LDA run on WMoSe2Te2 [P-6m2] finished: calculated band gap = 0.43 eV
PBE+D3(BJ) run on CdSnP2 [P3m1], under uniaxial strain of +1% in the [11-20] direction finished: calculated band gap = 0.00 eV [experiment: unstrained CdSnP2 (chalcopyrite, I-42d): band gap = 1.17 eV (direct, lowest interband transition A)]
HSE06@PBE run on K2HgO2 [I4/mmm], +1% uniaxial strain along [110], other dimensions held finished: calculated band gap = 3.59 eV
PBE run on AgPd2AuIn2 [P3m1], +1.6% equibiaxial strain in (11-20) finished: calculated band gap = 0.00 eV